| Crystal | Space group | Case | Method | Remark | Surface energy [J/m2] |
|---|---|---|---|---|---|
| Cu2Ni3Co | P3m1 | (11-20) face, 6.2 Å film | DFT (PBEsol) | - | 2.5 |
| Ca2Ni3O8 | C2/m | (110) surface, 15.0 Å film | HSEsol | doubtful: it includes the strain energy of another functional's geometry | 1.3 |
| Ti2CrCN2 | Immm | (001) surface, 13.3 Å film | DFT (PBEsol) | - | 2.8 |
| ZnMgSr2 | P4/mmm | (110) face, 8.2 Å film | rMS-RPBEl | doubtful: it includes the strain energy of another functional's geometry | 0.5 |
| NiCo4Ru | Amm2 | (010) face, 5.0 Å film | hybrid DFT (HSE06) | doubtful: it includes the strain energy of another functional's geometry | 1.8 |
| CdBa2 | I4/mmm | (110) face, 14.8 Å film | MACE-MPA-0 (machine-learned potential) | - | 0.3 |
| yttrium fluoroselenide | P4/nmm | (100) face, 11.5 Å film | DFT (PBEsol) | - | 0.8 |
| Ag8Sb | I4/mmm | (100) face, 17.4 Å film | DFT (PBEsol) | - | 1.1 |
| RuTl2Cl2Br4 | C2/m | (001) face, 5.8 Å film | PET-OMat-S (machine-learned potential) | - | 0.0 |
| RuYO3 | Pnma | (100) face, 5.8 Å film | PET-OMat-S (machine-learned potential) | - | 1.4 |
| CuPtSrAs2 | P4/nmm | (100) face, 6.5 Å film | hybrid DFT (HSE06) | doubtful: it includes the strain energy of another functional's geometry | 0.9 |
| CuAuPd3 | C2/c | (001) face, 6.7 Å film | MS-PBEl | doubtful: it includes the strain energy of another functional's geometry | 1.3 |
| CoBaSi | P4/nmm | (100) face, 3.9 Å film | MACE-MPA-0 (machine-learned potential) | - | 0.8 |
| AuBa2O4 | I4/mmm | (001) face, 6.4 Å film | MACE-MPA-0 (machine-learned potential) | - | 0.5 |
| Al3In2PdY3 | P-62m | (10-10) face, 6.2 Å film | DFT (PBEsol) | - | 1.3 |
| Ni2FeMn | R3m | (11-20) face, 4.9 Å film | hybrid DFT (HSE06) | doubtful: it includes the strain energy of another functional's geometry | 1.1 |
| AlIr2Ta2Sb | I-42d | (110) face, 8.6 Å film | PET-MAD-S 1.6 (machine-learned potential) | - | 2.2 |
| Cu2NaKTe2 | P-3m1 | (11-20) face, 11.0 Å film | r2SCAN+SOC | doubtful: it includes the strain energy of another functional's geometry | 0.4 |
| Al4GaAs2Sb3 | I-4m2 | (100) face, 8.4 Å film | DFT (r2SCAN) | - | 0.7 |
| CuAuCs2Se2 | C2/m | (010) face, 8.1 Å film | DFT (PBEsol) | - | 0.3 |
| Hf4C3N | P4/mmm | (110) face, 11.4 Å film | r2SCAN+SOC | doubtful: it includes the strain energy of another functional's geometry | 1.8 |
| Ru12W | Im-3 | (001) face, 10.7 Å film | hybrid DFT (HSE06) | doubtful: it includes the strain energy of another functional's geometry | 3.0 |
| Ca2AgIn | Fm-3m | (110) surface, 5.3 Å film | MACE-MPA-0 (machine-learned potential) | - | 0.5 |
| GaInAg2Se2Te2 | C2 | (100) face, 9.3 Å film | PET-MAD-S 1.6 (machine-learned potential) | doubtful: the cells may differ in a second way, such as a distortion that only some of them made, so their differences needn't come from the stated change | 0.5 |
| Zn3Sr2 | Cmce | (110) face, 9.9 Å film | DFT (LDA) | doubtful: it includes the strain energy of another functional's geometry | 0.7 |
| ZnIrTaMg | F-43m | (110) face, 8.9 Å film | MACE-MPA-0 (machine-learned potential) | - | 1.5 |
| ScAu3 | Pmmn | (001) surface, 14.9 Å film | TM | - | 1.4 |
| NbAlC2 | R-3m | (11-20) face, 6.2 Å film | mBEEF | doubtful: it includes the strain energy of another functional's geometry | 2.5 |
| AlIn2As2Sb | I-4m2 | (100) face, 8.6 Å film | r2SCAN+SOC | doubtful: it includes the strain energy of another functional's geometry | 0.6 |
| Al3ZnTi2 | Cmmm | (100) face, 3.8 Å film | hybrid DFT (HSE06) | doubtful: it includes the strain energy of another functional's geometry | 2.0 |
| FeCd4OSe4 | I-4 | (100) face, 4.5 Å film | r2SCAN+rVV10 | doubtful: it includes the strain energy of another functional's geometry | 0.7 |
| Zn4Pt5Mg | P4/mmm | (110) face, 8.1 Å film | hybrid DFT (HSE06) | doubtful: it includes the strain energy of another functional's geometry | 1.7 |